[r²SCAN] Na2CaP2O7 (P-1): band gap pressure coefficient = 93.7 meV/GPa, calculated band gap volume deformation potential = -4.61 eV, calculated rate of change of the minimum vertical gap with the natural logarithm of volume = -4.56 eV, B = 49.2 GPa
[r2SCAN+rVV10] C13H17BCl2N2 (Cc): band gap pressure coefficient = -97.9 meV/GPa, calculated band gap volume deformation potential = 1.02 eV, calculated rate of change of the minimum vertical gap with the natural logarithm of volume = 0.98 eV, B = 10.4 GPa
[r²SCAN] palladium vanadium oxide (Pd2V2O7) (C2/c): band gap pressure coefficient = -40.9 meV/GPa, calculated band gap volume deformation potential = 0.52 eV, calculated rate of change of the minimum vertical gap with the natural logarithm of volume = -0.80 eV, B = 12.8 GPa
[r²SCAN] Sr3In2Ge3O12 garnet: band gap pressure coefficient = 50.6 meV/GPa, calculated band gap volume deformation potential = -6.38 eV, calculated rate of change of the minimum vertical gap with the natural logarithm of volume = -6.38 eV, B = 126 GPa
[r2SCAN+U+rVV10] γ-FeO(OH) (Cmc21): band gap pressure coefficient = -14.1 meV/GPa, calculated band gap volume deformation potential = 1.26 eV, calculated rate of change of the minimum vertical gap with the natural logarithm of volume = 1.12 eV, logarithmic volume derivative of the magnetic moment = 0.04, B = 89.6 GPa; vs measured: FeO(OH) (goethite, Pnma): bulk modulus 140.3 GPa (298 K, fitted with K' = 4.6, diamond anvil cell XRD)
[r2SCAN+U] Na2Li3CoO4 (Pnnm): band gap pressure coefficient = 1.9 meV/GPa, calculated band gap volume deformation potential = -0.14 eV, calculated rate of change of the minimum vertical gap with the natural logarithm of volume = -0.15 eV, logarithmic volume derivative of the magnetic moment = 0.03, B = 75.8 GPa
[r²SCAN] calcium zinc molybdenum nitride (Ca2ZnMoN4) (Pmn21): band gap pressure coefficient = 17.2 meV/GPa, calculated band gap volume deformation potential = -1.80 eV, calculated rate of change of the minimum vertical gap with the natural logarithm of volume = -2.00 eV, B = 105 GPa
[r2SCAN+rVV10] WMoTe2Se2 (P3m1): band gap pressure coefficient = 51.8 meV/GPa, calculated band gap volume deformation potential = -1.91 eV, calculated rate of change of the minimum vertical gap with the natural logarithm of volume = -1.91 eV, B = 36.8 GPa